Q: What does HSE06-D3(BJ)//r²SCAN+rVV10 give for the reaction Ge-H* + ZnEt2 → Ge-Et* + ZnHEt (ligand's swap with surface hydrogen) on Ge(100)-(2×1), with one H on each dimer atom (1.28 nm² cell) (remark: not checked against measurements)?
A: The E_ads before reaction (negative = bound) is -0.69 eV, the net reaction energy including product desorption, from separated reactants to separated products is -0.27 eV, the energy of the separated products relative to the separated reactants, at the best site found is -0.33 eV, the reaction energy from separated reactants to adsorbed products, before desorption is -0.83 eV and the energy needed to release the adsorbed product into the gas phase is 0.56 eV.

Task: estimate the r²SCAN+rVV10 result for a free-standing rutile (P42/mnm) TiO2(100) slab with 6 cation layers (2×2 cell, on both faces each of 1 O replaced by 2 Cl, 54 Å² cell) (remark: not checked against measurements).
Answer: ⟨d_bond⟩ in cation layer 1 from the surface (both faces averaged) 1.936 Å, ⟨d_bond⟩ in cation layer 2 from the surface (both faces averaged) 1.938 Å and ⟨d_bond⟩ in cation layer 3 from the surface (both faces averaged) 1.945 Å

Q: What does HSE06 give for the point defect Ru_i in bixbyite lanthanum oxide?
A: The d_min(Ru–O), q = +5 is 1.96 Å, the d_min(Ru–O), q = +4 is 1.95 Å, the d_min(Ru–O), q = +3 is 2.11 Å, the d_min(Ru–O), q = +2 is 2.20 Å, the d_min(Ru–O), q = +1 is 2.23 Å and the d_min(Ru–O), q = 0 is 2.13 Å.

Task: estimate the r²SCAN+rVV10 on rescaled rev-vdW-DF2 geometries result for Mo/Si-terminated tetragonal MoSi2(110) with one Mo atom at 0.1 Å depth replaced by S (S moves off-site on relaxation) (remark: the same calculation in rev-vdW-DF2 missed its lab check on pure metals; metastable, as the impurity lies over 1 eV lower away from the site).
Answer: formation energy of substitutional S on the Mo site relative to H2S(g) − H2(g) and Mo(s) 0.48 eV and seg. energy (ref. like site at depth 4.6 Å, negative favors this site) -4.98 eV

Q: What does RPBE on r²SCAN geometries give for V on Co's site in CoSi2 (space group Fm-3m) (rich limits set by the pure elements or spontaneous vacancies, ignoring other compounds) (remark: not checked against measurements)?
A: The solution energy of V under Co-rich conditions, relative to bulk V is 2.12 eV and the solution energy of V under Si-rich conditions, relative to bulk V is 0.88 eV.

Task: estimate the rev-vdW-DF2 result for an ordered monolayer of the carboxylic acid C9H18O2 (R-COOH → RCOO* + H*, R = octyl, H* on a surface anion) on clean β-Ga2O3(010) (remark: this kind of calculation missed its lab check).
Answer: optimal packing density among 1.46, 2.91 and 4.37 (lowest energy per molecule) 1.46 molecules/nm²

Task: estimate the r2SCAN result for an In atom (with a share of the trapped electrons; neighbours O at 2.08, 2.19, 2.31 and 2.38 Å; nearest metal Ga at 2.71 Å; 3.11 Å from the defect) at an O vacancy holding one H (charge -1; as H on metal; the missing O was bonded to 1 In and 2 Ga; nearest metals Ga at 1.9 Å, In at 2.0 Å, Ga at 2.5 Å, Zn at 2.7 Å and In at 3.1 Å) in amorphous In-Ga-Zn-O (In:Ga:Zn = 1:2:1) (remark: such values missed their lab check, which had only other elements; a learned potential made the glass; metals trap two of the electrons, and in HSE06 such forms are almost never as stable as charge +1; includes a lasting rearrangement of the glass).
Answer: ¹¹⁵In quadrupole coupling C_Q (eQV_zz/h) -318 MHz and EFG asymmetry parameter η 0.50

Q: What does r2SCAN give for a Zn atom (bonded to 5 O; to 4 O without the defect; 3.78 Å from the defect) at an O vacancy holding two H (charge 0; as two H on metals; the missing O was bonded to 2 In and 2 Zn; nearest metals In at 2.1 Å, Zn at 2.3 Å, In at 2.4 Å, Zn at 2.6 Å and Zn at 3.7 Å) in amorphous In-Ga-Zn oxide (In:Ga:Zn = 5:1:3) (remark: not checked against measurements; a learned potential made the glass; with the core hole its sign may differ)?
A: The initial-state chemical shift of the Zn 1s binding energy from its mean in the defect-free film is -0.15 eV and the Zn 1s binding energy shift in the initial-state approximation, relative to the same atom without the defect is -0.18 eV.

Q: What does r²SCAN+rVV10 give for the band of the Mo-N stretch of N bonded to Mo and Si (mixed with the Si-N stretch of N bonded to Mo and Si; twist of NH2 bonded to two Si; one mode per cell) at the reacting site before the step N-MoCl4* + NH3 → N-MoCl3(NH2)* + HCl (earlier: MoCl5 binds at N-H and loses Cl as HCl; one surface proton had also moved) on β-Si3N4(0001) with 6.0 NH2 and 6.0 NH per nm² (1.5 nm² cell) (remark: not checked against measurements)?
A: The IR band intensity per simulation cell (electric field along the surface normal) is 170 km/mol.

Q: What does r2SCAN give for an O atom (bonded to 2 In and 2 Zn; 2.19 Å from the defect) at interstitial H (charge -1; as a hydroxyl; nearest metals Zn at 2.5 Å, Zn at 2.6 Å, Zn at 2.6 Å, In at 2.7 Å and In at 2.8 Å) in amorphous In-Zn oxide (In:Zn = 2:1) (remark: such values missed their lab check; a learned potential made the glass; it may ionize in a larger cell; metals trap two of the electrons, and in HSE06 such forms are almost never as stable as charge +1; the sign means little, as η is near 1)?
A: The ¹⁷O C_Q is -3.02 MHz and the EFG asymmetry parameter η is 0.92.

Q: What does DD-PBE0 on r²SCAN geometries give for Co_i in Si-rich a-SiN:H with 13 at.% H (net charge -1, Fermi energy at midgap, cell average over ground-state sites) (remark: not checked against measurements; the glass is a bond-switching model; this method may prefer other sites)?
A: The insertion energy relative to an isolated Co atom is -2.37 eV.

Q: What does r2SCAN give for an H atom (of a hydroxyl; nearest O at 0.971 and 2.20 Å; its O has In at 2.23 Å (which has 6 O), In at 2.26 Å (5 O)) at interstitial H (charge +1; as a hydroxyl; nearest metals In at 2.6 Å, In at 2.6 Å, In at 2.8 Å, Ga at 2.8 Å and Ga at 3.0 Å) in indium gallium oxide (amorphous, 2 In per 1 Ga) (remark: such values missed their lab check, which had only other elements; a learned potential made the glass)?
A: The C_Q(²H) is 0.285 MHz and the EFG asymmetry parameter η is 0.08.

Q: What does r2SCAN give for an O atom (bonded to 3 Ga; 2.63 Å from the defect) at an O vacancy holding one H (charge -1; as H on metal; the missing O was bonded to 2 In and 2 Ga; nearest metals In at 1.8 Å, Ga at 2.0 Å, In at 2.1 Å, Ga at 2.5 Å and Ga at 3.7 Å) in indium gallium oxide (amorphous, 1 In per 2 Ga) (remark: such values missed their lab check; a learned potential made the glass; metals trap two of the electrons, and in HSE06 such forms are almost never as stable as charge +1)?
A: The ¹⁷O C_Q is 6.27 MHz and the EFG asymmetry parameter η is 0.27.

Task: estimate the ωB97M-V//ωB97X-D3(BJ) result for the product complex of Sc(N(CH3)2)3 + HBr → Sc(N(CH3)2)2Br + HN(CH3)2 (gas-phase protolysis) (spin singlet) (remark: not checked against measurements).
Answer: H − H(separated reactants) at 298 K -268.5 kJ/mol

Task: estimate the PBE0-D3(BJ)//ωB97X-D3(BJ) result for the reactant complex of the gas-phase abstraction Al(CH3CH(CH3)O)(CH3)2 + Cl → Al(CH3CH(CH2)O)(CH3)2 + HCl (doublet) (remark: not checked against measurements).
Answer: H − H(separated reactants) at 298 K -198.6 kJ/mol

Q: What does PBEsol on HSE06 geometries give for Co on Ti's site in tetragonal SrTiO3 (space group I4/mcm) (charge 0, spin 1/2, about C1 symmetry, nucleus: Ti with 6 O at 1.89 to 2.04 Å, 3.89 Å from the atom with the most spin) (remark: some of the distortion may be the host's own)?
A: The site spin magnetisation (Voronoi-cell integration) is -0.003 electrons.

Q: What does RPBE on r²SCAN+rVV10 geometries give for a shorted metal-ferroelectric-metal structure of Pca2_1 HfO2(001) with W(110) as top and bottom electrodes (8 cation planes thick, bcc W strained to fit the film, abrupt single-domain model, polarization counted from cubic fluorite, with 1/2 O added for each outermost cation at its top interface, polarized toward the top interface) (remark: not checked against measurements)?
A: The change in electron barrier height at the top interface relative to the stoichiometric interface is -0.20 eV.

Task: estimate the rev-vdW-DF2//r²SCAN+rVV10 result for the reaction O-H* + BCl3 → O-BCl2* + HCl (first ligand exchange) on hydroxylated m-HfO2(001) with 7.6 bridging OH per nm² (slab area 1.06 nm² per cell) (remark: r2SCAN+rVV10 missed its lab check on barriers; a higher saddle may lie on the way; a lower path may exist).
Answer: activation energy from the adsorbed state 0.99 eV, relative energy of the TS (separated reactants = 0) -0.83 eV and ΔE‡_rev (from an intermediate) 1.58 eV

Q: What does r2SCAN give for the 14 O atoms (those within 4 Å of the defect) at an O vacancy (charge +2; the missing O was bonded to 1 In, 1 Ga and 1 Zn; nearest metals Ga at 1.9 Å, Zn at 2.0 Å, In at 2.6 Å, Ga at 3.3 Å and Ga at 3.3 Å) in amorphous In-Ga-Zn-O (In:Ga:Zn = 2:1:2) (remark: not checked against measurements; a learned potential made the glass; includes a lasting rearrangement of the glass; without the cell's charged background, about 0.2 eV higher per unit of positive charge)?
A: The mean initial-state O 1s core-level shift (CLS) in binding energy vs. the same atoms without the defect is 0.15 eV.

Task: estimate the DLPNO-CCSD(T)/CBS//B3LYP-D4 plus ωB97M-V/SMD solvation result for Si–Si bond oxidation in SiH2(OH)-SiH3 (Si cluster model) by aqueous ClO⁻ (3 extra explicit waters, c(etchant) = 1 mol/L, oxidation in one step) (remark: this method missed its lab check).
Answer: Gibbs free energy of association of the separated reactants into the reactant complex at 25 °C 20.3 kJ/mol, Gibbs energy of the transition state relative to the separated reactants (2 Si-O bonds form, Si-Si breaks and O-Cl breaks, 25 °C) 41.6 kJ/mol and ΔG of the product complex vs. separated reactants (25 °C) -497.6 kJ/mol

Task: estimate the optB86b-vdW on r²SCAN geometries result for Nb on Ta's site in TaC (space group Fm-3m) (rich limits set by the pure elements or spontaneous vacancies, ignoring other compounds) (remark: not checked against measurements).
Answer: solution energy of Nb under Ta-rich conditions, relative to bulk Nb -0.75 eV and solution energy of Nb under C-rich conditions, relative to bulk Nb -1.34 eV

Task: estimate the HSE06 result for the point defect Pt_i in hexagonal cadmium sulfide (μi = μi(pure element) for every species) (remark: a lower state may be missing; a hybrid suits this metal reservoir poorly; not checked against measurements).
Answer: ΔHf (EF = E_VBM + Eg/2) 1.68 eV, favoured charge state with the Fermi energy at the middle of the band gap 0.00 e, defect formation energy ΔHD,q (q = +2, EF = EV) 0.17 eV, defect formation energy ΔHD,q (q = +1, EF = EV) 0.83 eV and defect formation energy ΔHD,q (q = 0, EF = EV) 1.68 eV

Task: estimate the LC-ωPBE-D3(BJ)/SMD//B3LYP-D4 result for scission of the Si–P linkage in Si(OH)3–PH2 (cluster representing Si:P) by the HF2⁻ anion in water (plus 3 explicit H2O, etchant conc. 1 M, proceeding associatively on a path other than the lowest found) (remark: this method missed its lab check).
Answer: maximum Gibbs energy rise from the reactants or any minimum to a later transition state at 25 °C 53.3 kJ/mol

Task: estimate the PBEsol result for the band of the Ru-F stretch of F bonded to Ru and W (mixed with the skeletal bend at W bonded to five F and O; 2 modes per cell) at the reacting site after the step WF6 → WF5* + F* on Ru(0001), with a quarter layer of O in hcp hollows (2×2) (1.0 nm² cell) (remark: such values missed their lab check in r2SCAN+rVV10; the product may have lower forms).
Answer: intensity-weighted mean harmonic frequency 318 1/cm

Q: What does HSE06 on r²SCAN geometries give for an O atom (bonded to 2 Ga and 1 Zn; 3.44 Å from the defect) at interstitial H (charge +1; as a hydroxyl; nearest metals Ga at 2.3 Å, Zn at 2.3 Å, Ga at 2.4 Å, Ga at 2.5 Å and In at 2.8 Å) in amorphous In-Ga-Zn-O (In:Ga:Zn = 1:4:1) (remark: such values missed their lab check; a learned potential made the glass)?
A: The ¹⁷O C_Q is 6.37 MHz.

Q: What does r²SCAN+rVV10//rev-vdW-DF2 give for SiBr2CH3 on the Si-terminated ZrSi2(021) surface (axes c < a < b) (remark: the same calculation in rev-vdW-DF2 missed its lab check)?
A: The E_form using CH4, SiH4, HBr and H2 gases as references is -2.81 eV.

Q: What does RPBE//rev-vdW-DF2 give for CH2N adsorbed on Al/Cu-terminated θ-CuAl2(101) (remark: the same calculation in rev-vdW-DF2 missed its lab check)?
A: The E_form (ref. CH4(g), NH3(g), H2(g)) is 2.04 eV.

Q: What does r²SCAN+rVV10//rev-vdW-DF2 give for the reaction CO2* → CO* + O* on Ni-terminated δ-Ni2Si(100) (axes b < a < c) precovered with 5.7 CO per nm² (1.05 nm² cell) (remark: the same calculation in rev-vdW-DF2 missed its lab check on clean surfaces' barriers; the layer rearranges into a higher form than its reference, and a lower one may exist)?
A: The intrinsic activation energy of the surface step, from the adsorbed reactant is 0.62 eV, the activation barrier for the back reaction starting from separately adsorbed products is 1.51 eV and the saddle-point energy with respect to the gaseous reactant is 0.31 eV.

Task: estimate the r²SCAN molecular dynamics result for the Al primary knock-on atom (PKA) in cubic aluminum antimonide (space group F-43m, No. 216) (struck atom bonded to 4 Sb, 11.9 eV transferred, single event, 144 atoms per cell, 0 K, initial momentum ~3° off [110] and 38° off the direction to a bonded atom, Al lying 4.4 Å downrange at a lateral offset of 0.2 Å).
Answer: potential energy relative to the perfect crystal at 36.68 fs 4.01 eV, potential energy relative to the perfect crystal at 54.65 fs 6.50 eV, potential energy relative to the perfect crystal at 82.2 fs 6.56 eV, potential energy relative to the perfect crystal at 123.82 fs 8.52 eV, potential energy relative to the perfect crystal at 182.05 fs 9.54 eV and potential energy relative to the perfect crystal at 269.7 fs 8.03 eV

Task: estimate the r²SCAN molecular dynamics result for the recoil ejection of Cl from the surface of Cl/Pt(111) at a coverage of 1.2 atoms/nm² (outermost Cl atom with 3 Cl-Pt bonds to the surface, 3.014 eV recoil along the outward surface normal, 0.80 nm² cell, 0 K, single trajectory).
Answer: potential energy gained by the system at time 14.49 fs 0.58 eV, potential energy gained by the system at time 27.71 fs 1.30 eV, potential energy gained by the system at time 47.81 fs 1.99 eV, potential energy gained by the system at time 73.92 fs 2.31 eV and potential energy gained by the system at time 105.18 fs 2.48 eV

Q: What does LDA give for Sc- and W-codoped o-HfO2 (Pca2₁), Sc at 12.5% and W at 6.25% of the cation sublattice (stress-free, one Hf26Sc4W2O64 SQS, homogeneous ferroelectric reversal, oxygen shifting across the cation planes via the Pbcm phase) (remark: the same calculation in r2SCAN+rVV10 missed its lab check; real films switch at far lower fields)?
A: The intrinsic coercive field from max. dE/dP along the path, forward switching is 20.0 MV/cm and the intrinsic coercive field from max. dE/dP along the path, backward switching is 21.0 MV/cm.

Task: estimate the r2SCAN result for the C_i–C_i complex in cubic carbon (space group Fd-3m, No. 227) (charge 0, C1 symmetry, local vibrational mode: the highest of 5 found about its light atoms) (remark: the defect has a further local mode, which wasn't calculated).
Answer: change in harmonic wavenumber when both of the defect's carbon-12 atoms are replaced by carbon-13 -34.1 1/cm and harmonic isotope shift ν(¹³C) − ν(¹²C) for one C neighbor 1.28 Å from the defect's C -27.7 1/cm